PET-MAD-S 1.6 (machine-learned potential) gives the (10-10) surface of Ba7Sr4Ca (P-3m1) (11.7 Å film) a surface energy of 0.40 J/m2.